DFT results

| crystal | case | functional | remark | harmonic free energy of adsorption at 10 Pa and 200 °C [eV] | harmonic free energy of adsorption at 10 Pa and 300 °C [eV] | harmonic free energy of adsorption at 10 Pa and 400 °C [eV] |
|---|---|---|---|---|---|---|
| SiHCl3 adsorbed on the Mo(111) surface | - | optB88-vdW//rev-vdW-DF2 | the same calculation in rev-vdW-DF2 missed its lab check on binding energies; some starts fell apart, so it may be short-lived | 0.38 | 0.61 | 0.84 |
| atomic Zn adsorbed on Ir(111) | - | optB88-vdW//rev-vdW-DF2 | the same calculation in rev-vdW-DF2 missed its lab check on binding energies | -0.70 | -0.50 | -0.30 |
| CH3CHCH2 adsorbed on the Ni(111) surface | - | r2SCAN+rVV10//rev-vdW-DF2 | the same calculation in rev-vdW-DF2 missed its lab check on binding energies | -0.05 | 0.22 | 0.48 |
| AlH2Cl(ads) on Al3Sc(111) with Al/Sc termination | - | optB88-vdW//rev-vdW-DF2 | the same calculation in rev-vdW-DF2 missed its lab check on binding energies; some starts fell apart, so it may be short-lived | -0.44 | -0.19 | 0.06 |
| SiHF3 adsorbed on Co/Si-terminated CoSi(100) | - | rev-vdW-DF2 | this method missed its lab check on binding energies | 0.02 | 0.26 | 0.50 |
| AlH3 surface species on an Al3Ti(110) slab with aluminum termination | - | RPBE//rev-vdW-DF2 | the same calculation in rev-vdW-DF2 missed its lab check on binding energies | -0.33 | -0.08 | 0.16 |
| Zn(C2H5)(hexafluoroacetylacetonato) on the (111) surface of rhodium | hfac: hexafluoroacetylacetonate | rev-vdW-DF2 | this method missed its lab check on binding energies | -1.06 | -0.74 | -0.42 |
| Rh(C2H4)2Cp adsorbed on Si-terminated MnP-type RhSi(011) (axes b < a < c) | - | rev-vdW-DF2 | this method missed its lab check on binding energies | 0.46 | 0.74 | 1.02 |
| TaF4 surface species on an Al3Ta(110) slab with aluminum termination | - | RPBE//rev-vdW-DF2 | the same calculation in rev-vdW-DF2 missed its lab check on binding energies | -0.51 | -0.22 | 0.06 |
| HCHO adsorbed on the TiSi2 (131) facet terminated by silicon and titanium (C54 structure, a axis shortest, c axis longest) | - | RPBE//rev-vdW-DF2 | the same calculation in rev-vdW-DF2 missed its lab check on binding energies | -0.34 | -0.08 | 0.18 |
| C2H4 adsorbed on the Ru(0001) surface | - | optB88-vdW//rev-vdW-DF2 | the same calculation in rev-vdW-DF2 missed its lab check on binding energies | -0.09 | 0.17 | 0.42 |
| NH3 surface species on a RuAl(100) slab with aluminum termination | - | RPBE//rev-vdW-DF2 | the same calculation in rev-vdW-DF2 missed its lab check on binding energies | 0.55 | 0.77 | 0.98 |
| SiF4 adsorbed on Si-terminated ZrSi2(021) (axes c < a < b) | - | r2SCAN+rVV10//rev-vdW-DF2 | the same calculation in rev-vdW-DF2 missed its lab check on binding energies | 0.82 | 1.03 | 1.24 |
| CH3C(CH2)NC(CH3)NC(CH3)CH3 on δ-Ni2Si(100), Ni-terminated, in the b < a < c axis setting | - | r2SCAN+rVV10//rev-vdW-DF2 | the same calculation in rev-vdW-DF2 missed its lab check on binding energies | -1.69 | -1.35 | -1.01 |
| AlH(CH3)2 adsorbed on Al/Ir-terminated IrAl(110) | - | r2SCAN+rVV10//rev-vdW-DF2 | the same calculation in rev-vdW-DF2 missed its lab check on binding energies; a bond is so stretched that an adsorbate may be little more than its pieces | -1.94 | -1.68 | -1.43 |
| Al(EtCp) adsorbed on Al/Ni-terminated NiAl(110) | - | rev-vdW-DF2 | this method missed its lab check on binding energies | -1.15 | -0.87 | -0.60 |
| HBr on N-terminated ε-TaN(10-11) | - | rev-vdW-DF2 | this method missed its lab check on binding energies | 0.21 | 0.43 | 0.64 |
| Al(C2H5)2(hfac) adsorbed on Al-terminated θ-CuAl2(001) | hfac: hexafluoroacetylacetonate | r2SCAN+rVV10//rev-vdW-DF2 | the same calculation in rev-vdW-DF2 missed its lab check on binding energies | -1.08 | -0.75 | -0.42 |
| HN(CH3)2 on Mo/N-terminated β-Mo2N(001) | - | rev-vdW-DF2 | this method missed its lab check on binding energies | -0.19 | 0.07 | 0.33 |
| ScCp2Cl adsorbed on Sc/Si-terminated ScSi(010) (axes c < a < b) | - | rev-vdW-DF2 | this method missed its lab check on binding energies | -1.06 | -0.76 | -0.48 |
| O2 on the Mo/Si-terminated (110) surface of tetragonal MoSi2 | - | r2SCAN+rVV10//rev-vdW-DF2 | the same calculation in rev-vdW-DF2 missed its lab check on binding energies; some starts fell apart, so it may be short-lived | -1.47 | -1.22 | -0.97 |
| Al(N(CH3)2)Cl2 adsorbate on RhAl(110) with mixed Al/Rh termination | - | r2SCAN+rVV10//rev-vdW-DF2 | the same calculation in rev-vdW-DF2 missed its lab check on binding energies | -1.18 | -0.89 | -0.61 |
| NH3 surface species on a NbSi2(10-12) slab with silicon termination | - | optB88-vdW//rev-vdW-DF2 | the same calculation in rev-vdW-DF2 missed its lab check on binding energies | 0.30 | 0.53 | 0.75 |
| SiI3OC(CH3)(CHC(CH3)(O)) adsorbed on Co/Si-terminated CoSi2(110) | - | optB88-vdW//rev-vdW-DF2 | the same calculation in rev-vdW-DF2 missed its lab check on binding energies; a lower, chelated state may have been missed | -0.57 | -0.23 | 0.11 |